formula	system	method	remark	result
4H-polytype SiC, (000-1) surface with bilayer steps, remaining dangling bonds terminated by H	reaction CH3* + H* → CH2* + H2(g) (elimination from an adsorbed fragment; the group's H leaves with the other site's H, and its C atom bonds to that site) at an atom of a step's edge and a top atom bonded to it (Si-CH3 and C-H), slab model with a 2.62 nm² lateral cell	transition-state theory on r2SCAN+rVV10	not checked against measurements	base-10 logarithm of the barrier-crossing rate constant in s⁻¹ at 1100 °C -0.9; base-10 logarithm of the barrier-crossing rate constant in s⁻¹ at 1350 °C 1.6; base-10 logarithm of the barrier-crossing rate constant in s⁻¹ at 1600 °C 3.4
BaSnO3 in its perovskite form	(001) layer biaxially strained by -1%, I4/mcm space group, pseudocubic a axis no longer than b	DFT-PBEsol	the same calculation in r2SCAN+rVV10 missed its lab check; functionals give different space groups; r2SCAN+rVV10 missed a lab check of how strain shifts anatase's soft mode	soft-mode frequency (E ∥ a) 130 cm^-1; soft TO mode frequency for E ∥ b 130 cm^-1; soft-mode frequency ω_s in the c direction 135 cm^-1; a-axis soft-mode contribution normalized to the a-axis ionic dielectric constant 0.33; proportion of the ionic dielectric response along b arising from the soft phonon 0.33; relative contribution of the soft mode to the lattice dielectric constant along c 0.26
a shorted capacitor of tetragonal (P4mm) KNbO3 (001) between MoO2-ended SrMoO3(001) electrodes	17 cation planes thick, ending in KO, cubic perovskite SrMoO3 strained to fit the film, abrupt single-domain model	TASK on r2SCAN+rVV10 geometries	the same calculation in r2SCAN+rVV10 missed its lab check; sensitive to the k-mesh; carriers spilled into the film in r2SCAN+rVV10, so barriers and fields reflect a pinned band edge, not the interface; includes any change in the interface's bonding	change in the interfacial barrier E_C − E_F on ferroelectric switching (P away from minus toward the electrode) 0.56 eV
an isolated pair of neutral Tl atoms	lowest electronic state found	scalar-relativistic r2SCAN	-	E(next) − E(lowest) for the electron configurations found at R = 0.6 Å 0.83 eV; E(next) − E(lowest) for the electron configurations found at R = 1.2 Å 0.56 eV; E(next) − E(lowest) for the electron configurations found at R = 1.3 Å 0.38 eV; E(next) − E(lowest) for the electron configurations found at R = 1.4 Å 0.86 eV; E(next) − E(lowest) for the electron configurations found at R = 1.8 Å 0.92 eV; E(next) − E(lowest) for the electron configurations found at R = 2 Å 0.85 eV